Calculated properties

formula; space group; system; method; remark; result
HfZrSeS5; Pm; temperature: 300, mass of: Zr, mass: 178.5; Boltzmann equation in r2SCAN+D4, with Zr's mass set to 178.5; -; "κl,avg (300 K, BTE, r2SCAN, mass of one element modified) 9.41 W/mK; r2SCAN Boltzmann-transport lattice thermal conductivity κl along the best-conducting direction at 300 K after mass substitution on one element 18.37 W/mK; lattice thermal conductivity along the least conductive direction at 300 K (BTE, r2SCAN, one element's atomic mass modified) 1.16 W/mK; lattice thermal conductivity anisotropy κ_max/κ_min at 300 K with one element's mass changed (BTE, r2SCAN) 15.80; direction-averaged κL at 300 K without isotope scattering (r2SCAN phonon BTE, modified atomic mass for one element) 9.57 W/mK; r²SCAN BTE mode-averaged phonon linewidth normalized by frequency at 300 K with mass substitution on one element 1.32 %"
MgNiP₄O₁₂; C2/c; -; r2SCAN+U, from the elastic constants; -; "longitudinal elastic wave velocity of the polycrystalline aggregate 6.49 km/s; polycrystalline shear wave velocity vs 3.84 km/s; Debye temperature θD calculated from elastic constants 553 K"
KTaO(P₂O₇); P2₁/c; -; an optimally tuned hybrid with spin-orbit coupling; -; theoretical energy band gap 7.6 eV
HoFe₆Ga₆; Immm; -; r2SCAN+DMFT at 600 K with a fixed double counting; 4f levels left out; "T_vis of a 10 nm metal film from DMFT 23 %; paramagnetic gap from the DMFT optics calculation 0.0 eV; ratio of DMFT to DFT optical spectral weight up to 0.5 eV 67 %; absorption coefficient at a wavelength of 5000 nm from dynamical mean-field theory 25.6 per μm; R(5000 nm) from DMFT 81 %; DMFT solar absorptance of a flat surface 42.1 %"
K4BeAs2; R-3m; -; MPB, on r2SCAN with the gap of HSE06; -; minimum pitch between two waveguides at 1550 nm 1818 nm
Mg₂CdO₃; P-3m1; -; HSE06 hybrid DFT; -; lattice thermal conductivity along the most conductive direction at 300 K from the Boltzmann transport equation with HSE06 10.78 W/mK
ScTi₃N₄; R-3m; spin-orbit: if heavy; r2SCAN with the coupling to phonons; -; linear specific heat coefficient γel (r2SCAN, incl. any SOC correction) 10.13 mJ/(mol K²)
SrSnBr4; C2/m; -; HSE06 hybrid DFT; -; "theoretical smallest valence-to-conduction band separation at the same k-point 3.57 eV; density ρ 3.56 g/cc; energy relative to competing phases 19 meV atom⁻¹"
stannite Cu2CdSnSe4; I-42m; -; r2SCAN, harmonic; -; single-axis r.m.s. atomic displacement √⟨u²⟩ of Sn at T = 298 K (r2SCAN meta-GGA) 0.103 angstrom
ordered Mg₀.₇₅Zn₀.₂₅Se; P-43m; -; r2SCANh; -; net spin moment 0.0 μB/atom
Bi₄(P₂Se₆)₃; P-1; -; r2SCAN+rVV10; -; bulk modulus B0 24 GPa
FeGeSbO₆; P4₂nm; -; HSE06, on the structure from r2SCAN+U, of the electrons alone, at long wavelengths; -; "optical index n 2.098; birefringence 0.123"
(001) Cs₂SiB₄O₉ surface; C2; -; r2SCAN meta-GGA; -; surface energy per unit area 0.8 J/m2
NaMo₃Se₃; P6₃/m; -; Boltzmann equation in r2SCAN+rVV10; without scattering by electrons; "ratio of maximum to minimum directional lattice thermal conductivity at 300 K from the Boltzmann transport equation with the r2SCAN functional 12.57; minimum principal component of κph(300 K) from the BTE at the r²SCAN level 0.72 W/mK; direction-averaged lattice thermal conductivity κL at 300 K from dispersion-corrected r2SCAN 3.48 W/mK"
(102) KGaSb₄ surface; Pnma; -; r2SCAN meta-GGA; perhaps lowered by a distortion; surface energy per unit area 0.5 J/m2
Na₂ZnGeO₄; Pc; -; r2SCAN, of the electrons alone, at long wavelengths; -; "birefringence 0.024; optical index n 1.698"